Calculated properties

Crystal & Symmetry & Theory & Formation energy [eV/atom] \\
\hline
AgLi$_{2}$LaBi$_{2}$ & P$\bar{3}$m1, No. 164 & vdW-DF-C09 & -0.60 \\